First-principles data

| compound | symmetry | case | functional | result |
|---|---|---|---|---|
| YAl3N4 | Cm | Bi substitutional on Y (BiY), an ordered alloy | HSE06 | dNN(Bi–N) at q = -1 2.29 Å; off-center displacement of Bi (charge state -1) 0.27 Å |
| GaAl7N8 | Cm | Bi replacing Al, ordered alloy, Wyckoff position 4b, coordinated by 4 N at an average distance of 1.89 Å | r2SCAN | dNN(Bi–N) at q = -1 2.25 Å; off-center displacement of Bi (charge state -1) 0.29 Å; dNN(Bi–N) at q = -2 2.28 Å; off-center displacement of Bi (charge state -2) 0.37 Å |